CeNiZn (No. 189), (21-31)-oriented surface by r2SCAN meta-GGA → surface energy σ 1.23 J/m2
HgTl₆ (No. 148) by r2SCAN+rVV10 → ΔEf 0.01 eV per atom
BaLaGa₃O₇ (No. 35) by HSE06 hybrid DFT → ΔEf -2.54 eV per atom
Ca₄HfN₄ (No. 2) by r2SCAN meta-GGA → net magnetic moment μ 0.00 μB/atom
BaCo₂B₂ (No. 139) by HSE06 hybrid DFT → calculated electronic band gap 0.00 eV
HgPt₂S₃ (No. 164) by r2SCAN meta-GGA → net magnetic moment μ 0.00 μB/atom
LaPO (P21/m) by HSE06 hybrid DFT → calculated electronic band gap 0.29 eV
Cu₈ZnBe₁₅Ga₈Te₃₂ (No. 81) by HSEsol → density 5.68 g/cm³, E_hull (compound itself excluded from the hull) 16 meV per atom
YAu₃(NO₂)₄(NO₃)₁₆ (No. 2), (11-1)-oriented surface by r2SCAN+rVV10 (remark: may be polar) → surface energy σ 0.28 J/m2
ordered BeSnAs₁.₅P₀.₅ (No. 5), Nb at the Sn position by the study of a defect in HSE06 (with r2SCAN's lattice and size correction) → depth of the defect donor level from the conduction band edge (HSE06 hybrid functional) 1.21 eV, HSE06 defect acceptor level above the VBM 0.75 eV, HSE06 energy separation between the deepest defect level and the nearest band edge 0.63 eV
Rh₃Sn₄ (No. 62) by r2SCAN meta-GGA → average volume per atom 19.4 Å^3/atom
ScTaN₂ (No. 194), (10-10)-oriented surface by r2SCAN meta-GGA → fluorine adsorption energy calculated with the r²SCAN functional -2.748 eV
VFe₃Ni₁₂ (No. 123) by r2SCAN meta-GGA → E_form of the lowest-energy stoichiometric antisite pair 0.52 eV
Y₆TeO₁₂ (No. 148) by r2SCAN+rVV10 → net magnetic moment μ 0.00 μB/atom
SmCoGa₄ (No. 63) by r2SCAN+rVV10 (remark: 4f moments left out) → net magnetic moment μ 0.00 μB/atom
Ba₆Pt₂Zn (No. 162) by r2SCAN meta-GGA → average volume per atom 46.9 Å^3/atom
Th(HF)(HNO₃)₁₅(XeF₂)₁₄(NO₃)XeF₃ (No. 8) by r2SCAN+D4 → net magnetic moment μ 0.00 μB/atom
clinoenstatite (MgSiO3) (P21/c), start: r²SCAN by G0W0 from r2SCAN → lowest direct r2SCAN+G0W0 bandgap 8.43 eV, lowest direct bandgap relative to the fundamental bandgap (one-shot GW from r2SCAN) 0.00 eV; vs expt.: MgSiO3 (enstatite, Pbca): band gap = 8.8 eV (300 K, normal-incidence specular reflectance)
PrCuSn2 (Cmcm) by r2SCAN meta-GGA → density 7.68 g/cm³, E_hull (compound itself excluded from the hull) 24 meV per atom, D(EF) 0.19 per eV per atom
Nb₃C₂ (No. 71), face: (1 0 3), rich: C by r2SCAN meta-GGA → surface formation energy of the most stable termination of the (103) facet at the upper limit of the carbon chemical potential 2.21 J/m2, work function Φ of the lowest-energy (103) surface termination at the C-rich limit 3.84 eV
FeW₇(P₂O₇)₈ (No. 2) by r2SCAN+U → net magnetic moment μ 0.10 μB/atom
HfMoSi (Pnma), (210) surface by PET-MAD, on structures that it relaxed and DFT didn't (remark: on (210), with the saddle 0.54 eV below the gas) → NH₃ dissociation barrier starting from the gas-phase molecule, with energies and relaxed structures from a machine-learned interatomic potential 0.00 eV
SiS (No. 63) by the single-layer tool (HSE06, on r2SCAN+D4's structure) → free-standing single-layer band gap calculated with the HSE06 hybrid functional 1.34 eV
TaCoB (No. 59) by r2SCAN meta-GGA → maximum magnetic moment on an individual atom 1.15 μB, saturation magnetization 0.00 T, magnitude of the spin polarization at the Fermi level 0.00 %, energy by which FM order is favored over the best competing order -21 meV per magnetic atom